Calculated properties

Tersoff (force field) predicts that Ge7Si3 (space group R3m) (-1.5% biaxial strain in the (0001) plane) has an E<sub>strain</sub> of 6.027 meV/atom and a mean biaxial stress (tension positive) of -3.033 GPa.

Stillinger-Weber (force field) gives ZnHgSeTe (space group R3m) a frequency of the lowest Γ-point optical mode (negative values denote imaginary frequencies) of 57.66 1/cm.

r²SCAN predicts that Ag<sub>2</sub>TaNbO<sub>6</sub> (space group R-3) has a frequency of the lowest Γ-point optical mode (negative values denote imaginary frequencies) of -128.1 1/cm, an average ε<sub>∞</sub> of 6.491 and a n<sub>∞</sub> (orientational average) of 2.548.

PBE predicts that TaTiN<sub>2</sub> (space group Imm2) (+2% equibiaxial strain in (010)) has a longest Ta bond length in the first coordination shell of 2.215 Å and a strain perpendicular to the (010) plane of -0.573 %.